{"compound": "formation of the CCl2I⁺/I⁻ ion pair in electron collisions with free CCl2I2 molecules", "method": "B2GP-PLYP-D3(BJ)//ωB97X-D3(BJ)", "remark": "not checked against measurements", "thermochemical threshold energy at 0 K [eV]": 6.46}
{"compound": "amorphous InGaO_x (In/Ga = 1/1)", "system": "Ga atom (bonded to 4 O; 3.50 Å from the defect) at an O vacancy holding one H (charge -1; as H on metal; the missing O was bonded to 1 In and 2 Ga; nearest metals Ga at 1.9 Å, Ga at 2.1 Å, In at 2.2 Å, In at 3.5 Å and Ga at 3.7 Å)", "method": "LAK on r2SCAN geometries", "remark": "such values missed their lab check; a learned potential made the glass; metals trap two of the electrons, and in HSE06 such forms are almost never as stable as charge +1", "quadrupole coupling C_Q of ⁷¹Ga [MHz]": 24.2}